Calculated properties

zircon-type ZrSiO₄, Ruᵢ migration, path: the lowest for long-range travel, charge +1
functional: DFT-HSE06
remark: a change of spin could lower the barrier; a rival form or path lies close; the supercell may bias an open shell's anisotropy; not checked against measurements
slope of migration energy vs. tensile biaxial strain in the (001) plane: -98 meV/%
strain derivative of the migration barrier for uniaxial stress along [100] (tensile strain positive): -47 meV/%

CaF₂ [Fm3̄m], Agᵢ migration, path: the lowest for long-range travel, charge 0
functional: DFT-PBEsol
remark: the supercell may bias an open shell's anisotropy; not checked against measurements
strain derivative of the migration barrier for biaxial strain in the (001) plane (tensile positive), minimum over orientations: -8 meV/%
maximum ∂E_m/∂ε_biax over orientations, (001) plane, tensile strain positive: 0 meV/%
min. dE_m/dε over orientations (uniaxial stress ∥ [110], tensile ε > 0): -36 meV/%
largest (most positive) strain coefficient of the migration energy among orientations, under uniaxial tension along [110]: 37 meV/%

HfSiO₄ [I4₁/amd], Ruᵢ migration, path: the lowest for long-range travel along one line, charge +1
functional: DFT-r2SCAN
remark: a change of spin could lower the barrier; the supercell may bias an open shell's anisotropy; not checked against measurements
slope of migration energy vs. tensile biaxial strain in the (001) plane: -100 meV/%
strain derivative of the migration barrier for uniaxial stress along [100] (tensile strain positive): -47 meV/%

GaN, Feᵢ migration, path: the lowest for long-range travel within one plane, charge +1
functional: DFT-HSE06
remark: a rival form or path lies close; the supercell may bias an open shell's anisotropy; a loosely converged saddle; not checked against measurements
slope of migration energy vs. tensile biaxial strain in the (001) plane: 11 meV/%
min. dE_m/dε over orientations (uniaxial stress ∥ [100], tensile ε > 0): -23 meV/%
largest (most positive) strain coefficient of the migration energy among orientations, under uniaxial tension along [100]: 45 meV/%